Relaxed structures from a DFT study of Cd on Si's site at the 90° Shockley partial in Si (Fd-3m)

They can include metastable forms and reference structures, such as a clean host or a free molecule. Learned potentials proposed many of the starting structures, and made any amorphous part.

The defect in the dipole's cell (CdSi575), relaxed in r2SCAN:
576
Lattice="18.8433 -18.9121 -0.0004 21.0148 18.9121 -0.0003 0 0 15.3992" pbc="T T T"
Si 16.46 -12.987 0.049
Si 23.086 -12.989 0.044
Si 18.674 -12.201 0.04
Si 25.258 -12.155 0.035
Si 11.956 -9.81 0.028
Si 9.705 -5.783 0.045
Si 30.733 5.92 0.001
Si 32.951 6.721 0.046
Si 28.491 9.871 0.028
Si 15.171 12.167 0.039
Si 21.756 12.21 0.042
Si 17.349 12.989 0.047
Si 23.971 12.999 0.05
Si 21.017 -16.15 0.106
Si 16.581 -15.347 0.097
Si 7.472 -6.646 0.051
Si 9.695 -3.368 0.067
Si 31.777 -2.873 0.136
Si 5.068 -2.745 0.11
Si 35.397 2.749 0.121
Si 8.648 2.899 0.128
Cd 30.613 3.373 0.145
Si 4.348 3.571 0.103
Si 17.256 15.337 0.105
Si 23.873 15.359 0.096
Si 19.428 16.157 0.108
Si 37.96 -0.398 0.2
Si 2.485 0.404 0.198
Si 4.741 -0.39 0.263
Si 35.707 0.391 0.271
Si 9.089 0.621 0.532
Si 31.337 -0.591 0.557
Si 29.052 -0.605 1.412
Si 11.359 0.629 1.421
Si 15.74 -0.394 1.687
Si 18.002 0.396 1.748
Si 24.658 0.401 1.689
Si 26.37 -5.923 1.841
Si 26.429 -3.585 1.799
Si 13.147 -3.47 1.821
Si 19.894 -3.541 1.824
Si 28.644 -2.89 1.782
Si 15.447 -2.739 1.815
Si 22.127 -2.737 1.813
Si 22.402 -0.388 1.752
Si 18.277 2.745 1.812
Si 24.924 2.752 1.833
Si 11.775 2.911 1.781
Si 27.206 3.467 1.806
Si 13.989 3.597 1.799
Si 20.511 3.55 1.824
Si 14.053 5.935 1.84
Si 15.297 -9.833 1.926
Si 21.948 -9.842 1.915
Si 28.521 -9.797 1.862
Si 17.527 -9.052 1.916
Si 24.144 -9.036 1.905
Si 30.739 -6.789 1.859
Si 17.558 -6.689 1.873
Si 24.163 -6.692 1.862
Si 19.79 -5.9 1.864
Si 13.085 -5.849 1.877
Si 20.628 5.909 1.865
Si 27.341 5.853 1.861
Si 16.259 6.703 1.863
Si 22.861 6.7 1.873
Si 29.594 6.659 1.932
Si 9.687 6.8 1.857
Si 16.282 9.047 1.907
Si 22.898 9.064 1.917
Si 11.905 9.808 1.863
Si 18.48 9.85 1.918
Si 25.13 9.848 1.928
Si 17.713 -16.142 2.033
Si 19.906 -15.346 2.023
Si 13.088 -13.009 1.969
Si 19.79 -12.991 1.972
Si 15.317 -12.207 1.965
Si 21.987 -12.196 1.963
Si 10.812 -9.018 1.954
Si 10.827 -6.615 1.959
Si 32.918 -5.982 1.969
Si 6.317 -5.881 1.983
Si 32.862 -3.65 2.046
Si 6.244 -3.509 2.022
Si 35.007 -2.79 2.044
Si 8.466 -2.646 2.029
Si 5.442 2.77 2.039
Si 34.242 3.528 2.048
Si 7.57 3.663 2.04
Si 7.509 5.994 1.966
Si 29.599 9.054 1.963
Si 18.446 12.203 1.968
Si 25.107 12.219 1.969
Si 20.643 13 1.974
Si 20.54 15.356 2.026
Si 22.736 16.152 2.03
Si 1.417 -0.4 2.118
Si 39.026 0.409 2.12
Si 32.12 2.552 2.109
Si 34.66 -0.455 2.218
Si 5.806 0.423 2.212
Si 8.086 -0.309 2.392
Si 32.402 0.26 2.447
Si 12.372 -0.302 3.416
Si 28.047 0.316 3.41
Si 25.75 -0.395 3.585
Si 14.665 0.407 3.587
Si 29.642 -3.753 3.731
Si 16.547 -3.539 3.746
Si 23.2 -3.528 3.74
Si 18.807 -2.751 3.744
Si 25.422 -2.739 3.716
Si 12.023 -2.643 3.738
Si 19.074 -0.4 3.681
Si 21.327 0.407 3.683
Si 14.993 2.75 3.716
Si 28.389 2.661 3.708
Si 17.214 3.54 3.741
Si 10.773 3.76 3.731
Si 18.641 -9.838 3.846
Si 25.226 -9.824 3.834
Si 27.422 -9.05 3.789
Si 14.168 -9.047 3.846
Si 20.855 -9.046 3.836
Si 14.196 -6.666 3.806
Si 20.885 -6.688 3.793
Si 27.423 -6.732 3.769
Si 29.642 -6.056 3.771
Si 16.45 -5.901 3.793
Si 23.099 -5.885 3.782
Si 21.584 2.759 3.753
Si 23.836 3.547 3.759
Si 17.322 5.896 3.783
Si 23.969 5.91 3.791
Si 10.78 6.064 3.77
Si 12.999 6.741 3.769
Si 19.537 6.698 3.794
Si 26.229 6.672 3.794
Si 13.002 9.061 3.79
Si 19.572 9.057 3.839
Si 26.256 9.056 3.846
Si 15.199 9.835 3.836
Si 21.787 9.85 3.848
Si 16.46 -12.984 3.897
Si 23.085 -12.99 3.894
Si 18.675 -12.198 3.89
Si 25.257 -12.157 3.885
Si 11.929 -9.847 3.876
Si 7.471 -6.643 3.905
Si 9.705 -5.783 3.896
Si 9.695 -3.368 3.917
Si 30.732 3.376 3.875
Si 30.721 5.796 3.859
Si 32.951 6.664 3.892
Si 28.489 9.874 3.884
Si 15.171 12.169 3.889
Si 21.756 12.21 3.894
Si 17.347 12.992 3.902
Si 23.971 12.999 3.9
Si 23.873 15.359 3.947
Si 21.015 -16.15 3.958
Si 16.594 -15.342 3.958
Si 31.775 -2.912 3.991
Si 5.068 -2.745 3.961
Si 2.485 0.404 4.05
Si 35.41 2.758 3.979
Si 8.649 2.899 3.977
Si 4.346 3.57 3.954
Si 17.252 15.341 3.966
Si 19.426 16.158 3.959
Si 4.741 -0.39 4.114
Si 37.958 -0.397 4.052
Si 35.705 0.399 4.121
Si 31.332 -0.644 4.407
Si 9.089 0.621 4.382
Si 29.055 -0.62 5.27
Si 11.358 0.63 5.271
Si 15.739 -0.396 5.537
Si 24.677 0.405 5.535
Si 26.428 -3.586 5.649
Si 28.643 -2.902 5.632
Si 22.413 -0.385 5.598
Si 17.999 0.395 5.599
Si 11.773 2.911 5.63
Si 13.986 3.597 5.648
Si 28.522 -9.796 5.712
Si 30.739 -6.787 5.709
Si 17.558 -6.69 5.722
Si 24.164 -6.692 5.712
Si 13.083 -5.854 5.726
Si 19.791 -5.899 5.713
Si 26.37 -5.924 5.69
Si 13.146 -3.473 5.671
Si 19.898 -3.54 5.672
Si 15.445 -2.741 5.665
Si 22.135 -2.734 5.661
Si 18.273 2.744 5.665
Si 24.971 2.751 5.661
Si 27.279 3.481 5.658
Si 20.505 3.55 5.68
Si 14.052 5.935 5.689
Si 20.629 5.909 5.714
Si 27.34 5.861 5.718
Si 16.257 6.705 5.712
Si 22.864 6.7 5.722
Si 9.688 6.8 5.707
Si 11.905 9.809 5.713
Si 13.091 -13.015 5.827
Si 19.789 -12.99 5.822
Si 15.319 -12.208 5.816
Si 21.987 -12.195 5.813
Si 15.294 -9.837 5.777
Si 21.949 -9.841 5.766
Si 17.526 -9.054 5.765
Si 10.814 -9.026 5.804
Si 24.144 -9.035 5.754
Si 10.826 -6.62 5.808
Si 32.92 -5.987 5.823
Si 6.316 -5.879 5.834
Si 7.51 5.995 5.816
Si 29.6 6.621 5.789
Si 16.281 9.049 5.757
Si 29.61 9.031 5.799
Si 22.899 9.063 5.767
Si 25.131 9.846 5.777
Si 18.478 9.851 5.769
Si 18.444 12.204 5.82
Si 25.108 12.218 5.818
Si 20.641 13.002 5.824
Si 17.715 -16.141 5.891
Si 19.908 -15.345 5.878
Si 32.861 -3.658 5.905
Si 6.244 -3.508 5.873
Si 34.988 -2.761 5.892
Si 8.466 -2.646 5.879
Si 31.964 2.656 5.882
Si 5.445 2.771 5.887
Si 34.185 3.524 5.868
Si 7.572 3.664 5.889
Si 20.537 15.358 5.877
Si 22.734 16.152 5.88
Si 1.415 -0.4 5.969
Si 39.023 0.41 5.973
Si 34.624 -0.414 6.063
Si 5.808 0.425 6.062
Si 8.086 -0.309 6.242
Si 32.342 0.323 6.251
Si 12.37 -0.304 7.265
Si 28.05 0.315 7.269
Si 25.752 -0.394 7.438
Si 14.662 0.406 7.435
Si 19.079 -0.399 7.528
Si 21.335 0.408 7.528
Si 27.425 -9.046 7.639
Si 20.885 -6.688 7.643
Si 27.427 -6.726 7.619
Si 29.646 -6.049 7.622
Si 16.451 -5.901 7.642
Si 23.099 -5.885 7.632
Si 29.649 -3.744 7.585
Si 16.549 -3.538 7.595
Si 23.201 -3.528 7.59
Si 18.811 -2.75 7.592
Si 25.424 -2.738 7.567
Si 12.022 -2.646 7.587
Si 14.987 2.749 7.565
Si 28.393 2.658 7.589
Si 21.605 2.76 7.593
Si 17.205 3.541 7.589
Si 23.871 3.547 7.595
Si 10.774 3.76 7.582
Si 17.321 5.897 7.632
Si 23.972 5.91 7.641
Si 10.78 6.065 7.62
Si 12.999 6.741 7.619
Si 19.537 6.699 7.643
Si 13.003 9.061 7.64
Si 16.457 -12.986 7.748
Si 23.087 -12.988 7.743
Si 18.673 -12.2 7.74
Si 25.259 -12.154 7.735
Si 11.929 -9.848 7.73
Si 18.639 -9.839 7.696
Si 25.228 -9.821 7.684
Si 14.168 -9.048 7.698
Si 20.854 -9.046 7.685
Si 7.475 -6.655 7.749
Si 14.197 -6.666 7.655
Si 9.705 -5.787 7.744
Si 30.717 5.8 7.741
Si 26.229 6.674 7.653
Si 32.95 6.664 7.749
Si 19.571 9.057 7.687
Si 26.257 9.056 7.697
Si 15.2 9.834 7.688
Si 21.785 9.852 7.696
Si 28.496 9.855 7.726
Si 15.171 12.167 7.743
Si 21.755 12.212 7.742
Si 17.343 13.002 7.749
Si 23.97 12.999 7.749
Si 21.023 -16.149 7.806
Si 16.558 -15.346 7.798
Si 9.694 -3.37 7.766
Si 31.776 -2.883 7.836
Si 5.066 -2.74 7.808
Si 35.358 2.758 7.816
Si 8.649 2.9 7.827
Si 30.722 3.386 7.782
Si 4.353 3.572 7.803
Si 17.242 15.355 7.81
Si 23.873 15.359 7.796
Si 19.419 16.162 7.808
Si 37.945 -0.393 7.9
Si 2.485 0.406 7.899
Si 4.74 -0.387 7.963
Si 35.685 0.403 7.971
Si 31.335 -0.603 8.245
Si 9.09 0.622 8.232
Si 29.061 -0.615 9.13
Si 11.358 0.63 9.121
Si 15.739 -0.396 9.383
Si 22.411 -0.385 9.448
Si 17.999 0.395 9.444
Si 24.675 0.406 9.388
Si 26.372 -5.922 9.539
Si 26.431 -3.583 9.501
Si 13.146 -3.472 9.519
Si 19.898 -3.54 9.521
Si 28.647 -2.898 9.485
Si 15.445 -2.741 9.513
Si 22.134 -2.734 9.511
Si 18.272 2.745 9.505
Si 24.967 2.752 9.518
Si 11.773 2.912 9.481
Si 27.275 3.483 9.53
Si 13.986 3.598 9.499
Si 20.504 3.55 9.513
Si 14.052 5.936 9.539
Si 15.294 -9.836 9.628
Si 21.95 -9.84 9.614
Si 28.522 -9.795 9.561
Si 17.527 -9.053 9.615
Si 24.145 -9.034 9.603
Si 30.739 -6.786 9.559
Si 17.559 -6.689 9.572
Si 24.166 -6.691 9.562
Si 13.083 -5.853 9.575
Si 19.791 -5.899 9.562
Si 20.629 5.909 9.561
Si 27.337 5.864 9.58
Si 16.258 6.703 9.563
Si 22.862 6.702 9.569
Si 9.688 6.801 9.557
Si 16.282 9.047 9.607
Si 22.897 9.065 9.613
Si 11.906 9.81 9.563
Si 25.129 9.848 9.625
Si 18.478 9.853 9.617
Si 17.714 -16.141 9.721
Si 19.906 -15.345 9.718
Si 13.091 -13.011 9.684
Si 19.791 -12.989 9.67
Si 15.32 -12.207 9.668
Si 21.988 -12.194 9.661
Si 10.814 -9.023 9.656
Si 10.826 -6.618 9.657
Si 32.917 -5.978 9.671
Si 6.315 -5.874 9.673
Si 6.243 -3.505 9.716
Si 34.986 -2.758 9.746
Si 8.466 -2.645 9.727
Si 5.445 2.771 9.739
Si 34.183 3.529 9.738
Si 7.572 3.664 9.74
Si 7.51 5.995 9.666
Si 29.596 6.63 9.66
Si 29.608 9.039 9.656
Si 18.443 12.207 9.665
Si 25.107 12.22 9.666
Si 20.64 13.003 9.673
Si 20.536 15.358 9.723
Si 22.733 16.153 9.728
Si 32.854 -3.645 9.751
Si 1.414 -0.399 9.816
Si 39.021 0.411 9.817
Si 31.962 2.661 9.772
Si 34.619 -0.409 9.922
Si 5.808 0.425 9.912
Si 8.087 -0.308 10.091
Si 32.335 0.322 10.116
Si 12.373 -0.302 11.115
Si 28.044 0.315 11.126
Si 25.746 -0.395 11.292
Si 14.665 0.407 11.285
Si 29.648 -3.747 11.438
Si 16.548 -3.537 11.444
Si 23.2 -3.528 11.44
Si 18.808 -2.75 11.441
Si 25.422 -2.739 11.418
Si 12.024 -2.642 11.436
Si 19.074 -0.4 11.375
Si 21.326 0.407 11.375
Si 14.993 2.75 11.414
Si 21.581 2.76 11.432
Si 17.215 3.54 11.437
Si 23.83 3.55 11.429
Si 10.774 3.76 11.432
Si 18.643 -9.836 11.545
Si 25.227 -9.822 11.533
Si 14.169 -9.044 11.548
Si 20.856 -9.045 11.534
Si 27.424 -9.048 11.488
Si 14.197 -6.664 11.505
Si 20.885 -6.687 11.492
Si 27.426 -6.728 11.469
Si 29.646 -6.052 11.473
Si 16.451 -5.9 11.491
Si 23.099 -5.884 11.481
Si 28.377 2.657 11.468
Si 17.323 5.896 11.481
Si 23.966 5.913 11.489
Si 10.78 6.065 11.47
Si 12.999 6.742 11.469
Si 19.538 6.698 11.491
Si 26.224 6.678 11.51
Si 13.003 9.062 11.49
Si 19.573 9.056 11.535
Si 26.254 9.062 11.545
Si 15.199 9.836 11.536
Si 21.787 9.851 11.545
Si 16.59 -15.341 11.639
Si 16.465 -12.981 11.598
Si 23.086 -12.989 11.593
Si 18.678 -12.196 11.589
Si 25.258 -12.156 11.584
Si 11.93 -9.841 11.582
Si 7.469 -6.633 11.589
Si 9.705 -5.78 11.593
Si 9.696 -3.366 11.615
Si 35.406 2.76 11.65
Si 30.714 5.819 11.614
Si 32.95 6.671 11.604
Si 28.484 9.89 11.564
Si 15.17 12.171 11.59
Si 21.756 12.211 11.59
Si 17.345 12.998 11.597
Si 23.971 12.999 11.597
Si 23.873 15.359 11.644
Si 21.015 -16.15 11.653
Si 31.773 -2.883 11.69
Si 5.068 -2.745 11.658
Si 37.953 -0.395 11.749
Si 2.485 0.405 11.747
Si 8.649 2.899 11.678
Si 30.709 3.401 11.68
Si 4.346 3.571 11.652
Si 17.247 15.35 11.656
Si 19.423 16.16 11.657
Si 4.741 -0.39 11.812
Si 35.699 0.402 11.82
Si 31.323 -0.604 12.105
Si 9.09 0.621 12.082
Si 29.04 -0.618 12.992
Si 11.359 0.63 12.97
Si 15.741 -0.393 13.234
Si 24.657 0.404 13.237
Si 28.641 -2.903 13.335
Si 22.401 -0.386 13.294
Si 18.002 0.396 13.296
Si 24.918 2.757 13.341
Si 11.775 2.911 13.331
Si 13.989 3.597 13.348
Si 28.521 -9.796 13.412
Si 30.739 -6.786 13.41
Si 17.559 -6.687 13.421
Si 24.163 -6.694 13.412
Si 19.791 -5.899 13.411
Si 26.369 -5.926 13.389
Si 13.086 -5.846 13.425
Si 26.425 -3.59 13.353
Si 13.148 -3.468 13.369
Si 19.894 -3.54 13.37
Si 15.448 -2.738 13.363
Si 22.128 -2.736 13.359
Si 18.277 2.745 13.359
Si 27.193 3.478 13.37
Si 20.511 3.55 13.37
Si 14.053 5.935 13.389
Si 20.628 5.91 13.412
Si 27.337 5.863 13.429
Si 16.259 6.703 13.412
Si 22.861 6.701 13.421
Si 9.687 6.8 13.407
Si 11.905 9.81 13.413
Si 13.097 -12.996 13.537
Si 19.79 -12.991 13.521
Si 15.325 -12.202 13.516
Si 21.987 -12.196 13.512
Si 15.299 -9.829 13.478
Si 21.948 -9.842 13.465
Si 17.529 -9.05 13.464
Si 10.813 -9.012 13.506
Si 24.144 -9.037 13.453
Si 10.828 -6.611 13.505
Si 32.918 -5.98 13.521
Si 6.317 -5.879 13.529
Si 32.107 2.602 13.52
Si 7.509 5.995 13.516
Si 29.581 6.699 13.505
Si 16.282 9.047 13.456
Si 22.898 9.064 13.465
Si 29.593 9.08 13.481
Si 18.48 9.849 13.465
Si 25.129 9.85 13.476
Si 18.446 12.203 13.513
Si 25.107 12.221 13.517
Si 20.643 13.001 13.522
Si 17.714 -16.142 13.578
Si 19.906 -15.346 13.571
Si 32.858 -3.648 13.601
Si 6.244 -3.509 13.57
Si 34.996 -2.775 13.596
Si 8.466 -2.646 13.577
Si 5.442 2.771 13.587
Si 34.243 3.539 13.569
Si 7.57 3.663 13.59
Si 20.54 15.356 13.573
Si 22.736 16.152 13.578
Si 1.417 -0.4 13.665
Si 39.026 0.409 13.667
Si 34.642 -0.43 13.767
Si 5.807 0.424 13.761
Si 8.086 -0.309 13.941
Si 32.377 0.299 13.961
Si 12.372 -0.302 14.965
Si 27.958 0.276 14.972
Si 25.702 -0.443 15.139
Si 14.665 0.406 15.135
Si 19.079 -0.396 15.228
Si 21.332 0.41 15.229
Si 27.424 -9.046 15.339
Si 20.876 -6.696 15.342
Si 27.426 -6.726 15.319
Si 29.646 -6.048 15.323
Si 16.459 -5.889 15.342
Si 23.088 -5.899 15.332
Si 29.652 -3.743 15.287
Si 16.554 -3.529 15.295
Si 23.178 -3.549 15.29
Si 25.391 -2.77 15.267
Si 18.812 -2.746 15.292
Si 12.024 -2.644 15.287
Si 28.227 2.586 15.262
Si 14.994 2.75 15.265
Si 21.594 2.762 15.293
Si 17.214 3.54 15.289
Si 23.85 3.548 15.295
Si 10.773 3.759 15.281
Si 17.323 5.896 15.332
Si 23.966 5.911 15.341
Si 10.78 6.064 15.32
Si 12.999 6.74 15.319
Si 19.538 6.698 15.343
Si 13.003 9.06 15.339
Si 18.637 -9.842 15.395
Si 25.227 -9.821 15.384
Si 20.851 -9.052 15.384
Si 14.185 -9.018 15.397
Si 14.209 -6.645 15.355
Si 26.219 6.679 15.353
Si 19.573 9.057 15.386
Si 26.254 9.061 15.396
Si 15.2 9.834 15.386
Si 21.787 9.85 15.396
